{"compound": "YHf2Zr", "space_group": "Pmm2, orthorhombic", "system": "uniaxial strain ε = +2.4% along [001]", "method": "DFT-PBEsol", "lowest zone-center optical phonon frequency (negative if imaginary) [1/cm]": 66.80}
{"compound": "SrYPd4C4", "space_group": "F222, orthorhombic", "method": "MACE-MPA-0 (machine-learned potential)", "lowest zone-center optical phonon frequency (negative if imaginary) [1/cm]": -78.72}
{"compound": "WSiO4", "space_group": "I41md, tetragonal", "method": "MACE-MPA-0 (machine-learned potential)", "lowest zone-center optical phonon frequency (negative if imaginary) [1/cm]": 82.31}
{"compound": "NiAg", "space_group": "P4/mmm, tetragonal", "method": "PET-OMat-S (machine-learned potential)", "lowest zone-center optical phonon frequency (negative if imaginary) [1/cm]": 157.7}
{"compound": "Mg2SnSiO6", "space_group": "Cm, monoclinic", "method": "SevenNet-l3i5 (machine-learned potential)", "lowest zone-center optical phonon frequency (negative if imaginary) [1/cm]": 63.72}
{"compound": "Ag2Ga3Al3", "space_group": "P-4m2, tetragonal", "method": "PET-MAD-S 1.6 (machine-learned potential)", "lowest zone-center optical phonon frequency (negative if imaginary) [1/cm]": 29.85}
{"compound": "PbSi2N4", "space_group": "P21/m, monoclinic", "method": "PET-OMat-S (machine-learned potential)", "lowest zone-center optical phonon frequency (negative if imaginary) [1/cm]": 47.71}
{"compound": "wurtzite AlP", "space_group": "P63mc", "system": "-3.6% biaxial strain in the (11-20) plane", "method": "MACE-MPA-0+D3(BJ) (machine-learned potential)", "lowest zone-center optical phonon frequency (negative if imaginary) [1/cm]": 95.86}
{"compound": "Cs2CuSbF6", "space_group": "P4/mmm, tetragonal", "method": "SevenNet-0 (machine-learned potential)", "lowest zone-center optical phonon frequency (negative if imaginary) [1/cm]": -212.9}
{"compound": "zirconium germanate", "space_group": "P-4m2, tetragonal", "method": "MACE-MPA-0 (machine-learned potential)", "lowest zone-center optical phonon frequency (negative if imaginary) [1/cm]": -69.00}
{"compound": "GeBi2Te4", "system": "2D slab", "method": "MACE-MPA-0 (machine-learned potential)", "lowest zone-center optical phonon frequency (negative if imaginary) [1/cm]": 27.56}
{"compound": "Ba2ZrSnO6", "space_group": "P4/mmm, tetragonal", "method": "SevenNet-l3i5 (machine-learned potential)", "lowest zone-center optical phonon frequency (negative if imaginary) [1/cm]": 79.26}
{"compound": "CaF2-type nickel disilicide", "method": "revPBE", "lowest zone-center optical phonon frequency (negative if imaginary) [1/cm]": 303.5}
{"compound": "2H-tungsten diselenide", "space_group": "P63/mmc, hexagonal", "system": "-3% equibiaxial strain in (0001)", "method": "PBE+D3(BJ)", "lowest zone-center optical phonon frequency (negative if imaginary) [1/cm]": 28.18, "relative permittivity ε_r (electronic contribution, averaged over directions)": 13.25, "zero-frequency electronic refractive index (directional average)": 3.640, "observed": "unstrained WSe2 (P63/mmc): refractive index = 4.5"}
{"compound": "CaAsO3", "space_group": "Fm-3m", "method": "SevenNet-l3i5 (machine-learned potential)", "lowest zone-center optical phonon frequency (negative if imaginary) [1/cm]": -222.3}
{"compound": "HfZr4NbN6", "space_group": "Cm", "method": "PET-MAD-S 1.6 (machine-learned potential)", "lowest zone-center optical phonon frequency (negative if imaginary) [1/cm]": 101.1}
{"compound": "Pb2ZrNbO6", "space_group": "P4/mmm, tetragonal", "method": "SevenNet-0 (machine-learned potential)", "lowest zone-center optical phonon frequency (negative if imaginary) [1/cm]": -106.8}
{"compound": "hcp niobium metal", "space_group": "P63/mmc, hexagonal", "method": "PET-OMAD-S (machine-learned potential)", "lowest zone-center optical phonon frequency (negative if imaginary) [1/cm]": -58.40}
{"compound": "ScAu2", "space_group": "I4/mmm, tetragonal", "method": "PET-OMat-S (machine-learned potential)", "lowest zone-center optical phonon frequency (negative if imaginary) [1/cm]": 87.64}
{"compound": "CdTiCl6", "system": "2D slab, biaxial strain ε_∥ = +0.8%", "method": "DFT-PBEsol", "lowest zone-center optical phonon frequency (negative if imaginary) [1/cm]": 36.34}
{"compound": "arsenic(III) sulfide", "system": "2D slab, uniaxial strain ε_yy = +2%, y in-plane and ⊥ shortest lattice vector", "method": "PET-MAD-S 1.6 (machine-learned potential)", "remark": "doubtful: it relaxed to a cell whose proportions differ from the given one's by over 8%", "lowest zone-center optical phonon frequency (negative if imaginary) [1/cm]": 35.36}
{"compound": "Al2PSb", "space_group": "R3m", "system": "-1% biaxial strain in the (0001) plane", "method": "DFT-PBE", "lowest zone-center optical phonon frequency (negative if imaginary) [1/cm]": 73.66}
{"compound": "KLaZr2O6", "space_group": "Pmm2, orthorhombic", "method": "SevenNet-0 (machine-learned potential)", "lowest zone-center optical phonon frequency (negative if imaginary) [1/cm]": 40.82}
{"compound": "In2NAs", "space_group": "R3m, rhombohedral", "method": "DFT-PBE", "lowest zone-center optical phonon frequency (negative if imaginary) [1/cm]": 53.25}